1. 4H-SiC (P63mc), Be on Si's site next to interstitial F, 4H polytype, charge 0, spin 1/2, on the hexagonal site of Si, about Cs symmetry, nucleus: Be with 1 F at 1.52 Å and 2 C at 1.71 Å, part of the defect, 2.46 Å from the atom with the most spin: PBEsol on HSE06 geometries ⁹Be isotropic hyperfine interaction constant a -0.20 MHz, axial component b of the beryllium-9 hyperfine tensor (A∥ = A_iso + 2b) -1.01 MHz, ⁹Be quadrupole coupling constant -2.23 MHz, ∫(ρ↑ − ρ↓) dV over the atom's Voronoi cell 0.037 electrons